Calculated properties

diamond cubic Si (space group Fd-3m), Pt on Si's site next to interstitial C, charge +1, spin 1/2, about Cs symmetry, nucleus: Si with 1 C at 1.81 Å and 3 Si at 2.34 to 2.39 Å, 1.81 Å from the atom with the most spin / PBEsol on HSE06 geometries (remark: the isotropic part lacks core polarization) / isotropic HFCC of ²⁹Si: 16.7 MHz / ²⁹Si anisotropic HFCC A_aniso (A∥ = A_iso + 2A_aniso): 0.90 MHz